Sb8Te9 (R-3m) by r2SCAN+SOC (remark: The undoped crystal's own electrons and holes change the coefficient by 10 μV/K or more up to 10¹⁹ per cm³ at 300 K, up to 10²⁰ at 600 K and up to 10²⁰ at 900 K, and the second set's often at heavier doping and lower temperature too. Those values, of which some even have their sign reversed, hang on the overlap, and on giving electrons and holes the same relaxation time. r2SCAN can close a real gap. HSE06 gives these bands no gap) -> S (undoped, τ ∝ 1/DOS, 900 K) -17 uV/K
FePd$_{15}$Sn$_4$ (P4/mmm, #123) by r2SCAN+SOC -> magnetic anisotropy constant K -0.28 MJ/m³, MCA energy -0.54 meV per magnetic atom
B$_2$Fe$_5$Si (I4/mcm, #140), neutral Si monovacancy (V$_\text{Si}$), Si-rich conditions by r2SCAN (remark: ends as B on Si's site beside a vacancy of B) -> formation energy E$_f$ 1.6 eV
α-NaFeO2-type KBiS$_2$(11$\bar{2}$0)/rhombohedral KLaTe$_2$(10$\bar{1}$1) junction by r2SCAN+rVV10 with HSE06 band edges (remark: this method missed its lab check) -> conduction-band edge of the film above that of the substrate -1.30 eV